Computed values

According to HSE06+D3, K3GaAs2 (Ibam) has a calculated least direct gap of 1.50 eV, a calculated band gap with spin-orbit coupling of 1.48 eV, a density of 3.21 g/cm³ and an energy above competing phases of 6 meV/atom.
At the hybrid DFT (HSE06) level, Hf₃MgBa₄O₁₁ (Pmmm) shows a calculated least direct gap of 3.42 eV.
According to HSE06+D3, Na₂CsSb (Pmmn) has a calculated least direct gap of 1.29 eV, a calculated band gap with spin-orbit coupling of 1.17 eV, a density of 3.62 g/cm³ and an energy above competing phases of 27 meV/atom.
At the hybrid DFT (HSE06) level, Tl2MoO4 (Fd-3m) shows a calculated least direct gap of 2.63 eV and a calculated band gap with spin-orbit coupling of 2.45 eV.
According to HSE06+D3, AlLiRb₂As₂ (Pmmn) has a calculated least direct gap of 1.05 eV, a calculated band gap with spin-orbit coupling of 1.04 eV, a density of 3.59 g/cm³ and an energy above competing phases of 178 meV/atom.
According to hybrid DFT (HSE06), Ga₆Zn₂₁Li₁₀TeO₃₈ (P3) has a calculated least direct gap of 2.81 eV and a calculated band gap with spin-orbit coupling of 2.81 eV.
According to hybrid DFT (HSE06), SnBeAsP (Cc) has a calculated least direct gap of 1.55 eV and a calculated band gap with spin-orbit coupling of 1.33 eV.
At the hybrid DFT (HSE06) level, ScIn(PO4)2 (I-4m2) shows a calculated least direct gap of 5.95 eV and a calculated band gap with spin-orbit coupling of 5.95 eV.